- Au9SrZn3 (C2/m, No. 12): r2SCAN meta-GGA density of states at the Fermi energy 0.29 per eV per atom
- Ca2K3S6U (C2/m, No. 12): r2SCAN+rVV10 shifted to the HSE06 gap refractive index n for 589 nm light polarised normal to (001) 2.08, index of refraction for b-polarized light (589 nm) 2.17, refractive index for 589 nm light polarised parallel to the a-axis 2.17
- C10H18Cl3EuN2O5 (P-1, No. 2): r2SCAN+rVV10 Cl 3p electron count per atom (filled states) 5.6, occupied Cl 3p band centre relative to the VBM -0.97 eV
- La4P6Rh7 (Im-3m, No. 229): r2SCAN meta-GGA density of states at the Fermi energy 0.50 per eV per atom